First-principles data

TiSi2 [Fddd], interstitial Si, with a the shortest axis and c the longest / PBEsol + transition-state theory with r2SCAN vibrations (remark: the same calculation in r2SCAN missed its lab check on diffusion in compounds; the barrier is too low for transition-state theory) / log10 of the defect's own diffusion coefficient in cm²/s at 300 °C (along a) -3.5
single Si vacancy at the mixed Rh/Si-terminated RhSi(010) surface (MnP type), ideal cut / PBEsol + transition-state theory with r2SCAN vibrations (remark: the same calculation in r2SCAN missed its lab check on pure metals' adatoms; a lower path may exist) / log10 of the defect's own diffusion coefficient in cm²/s at 300 °C (along [100]) -13.8 / log10 of the surface mass-transport diffusivity δD in cm³/s at 100 °C (along [100], stoichiometric crystal) -39.4 / log10 of the surface mass-transport diffusivity δD in cm³/s at 300 °C (along [100], stoichiometric crystal) -28.7 / log10 of the surface mass-transport diffusivity δD in cm³/s at 400 °C (along [100], stoichiometric crystal) -25.7
RhAl [Pm-3m, no. 221], Al_Rh-V_Rh pair / RPBE + transition-state theory with r2SCAN vibrations (remark: the same calculation in r2SCAN missed its lab check on diffusion in compounds) / log10 of the defect's own diffusion coefficient in cm²/s at 300 °C -28.5
extra Lu atom adsorbed on the terminating Lu/Si layer of CrB-type LuSi(001), ideal cut / RPBE + transition-state theory with r2SCAN vibrations (remark: the same calculation in r2SCAN missed its lab check on pure metals' adatoms; this ideal face wouldn't be stable in equilibrium) / log10 of the defect's own diffusion coefficient in cm²/s at 300 °C (across [100]) -13.8 / log10 of the surface mass-transport diffusivity δD in cm³/s at 100 °C (across [100], stoichiometric crystal) -47.8 / log10 of the surface mass-transport diffusivity δD in cm³/s at 300 °C (across [100], stoichiometric crystal) -34.3 / log10 of the surface mass-transport diffusivity δD in cm³/s at 400 °C (across [100], stoichiometric crystal) -30.6